| formula | case | theory | remark | NQCC C_Q for Ga-71 [MHz] |
|---|---|---|---|---|
| amorphous form of Ga2O3 | Ga atom (bonded to 5 O; 3.23 Å from the defect) at interstitial H (charge +1; as a hydroxyl; nearest metals Ga at 2.4 Å, Ga at 2.5 Å, Ga at 3.0 Å, Ga at 3.1 Å and Ga at 3.2 Å) | HSE06 on r²SCAN geometries | such values missed their lab check; a learned potential made the glass | -8.0 |
| amorphous Ga-Zn-O with Ga:Zn = 5:1 | Ga atom (bonded to 4 O; 3.74 Å from the defect) at interstitial H (charge -1; as a hydroxyl; nearest metals Ga at 2.5 Å, Ga at 2.8 Å, Ga at 2.8 Å, Ga at 2.8 Å and Zn at 3.2 Å) | HSE06 on r²SCAN geometries | such values missed their lab check; a learned potential made the glass; metals trap two of the electrons | -30.1 |
| In-Ga-Zn oxide (amorphous, 2:1:1 metal atomic ratio) | Ga atom (bonded to 4 O; 3.74 Å from the defect) at an O vacancy holding one H (charge -1; as H on metal; the missing O was bonded to 1 Ga and 2 Zn; nearest metals Zn at 1.6 Å, Ga at 1.6 Å, Zn at 2.6 Å, Zn at 2.7 Å and Zn at 3.4 Å) | LAK on r²SCAN geometries | such values missed their lab check; a learned potential made the glass; it may ionize in a larger cell; metals trap two of the electrons, and in HSE06 such forms are almost never as stable as charge +1 | -9.2 |
| amorphous Ga-Zn-O with Ga:Zn = 2:1 | Ga atom (bonded to 5 O at 1.85 to 2.01 Å), sample 6, generated by quenching, no defect introduced | r²SCAN with semicore states | such values missed their lab check; a learned potential made the glass | -10.2 |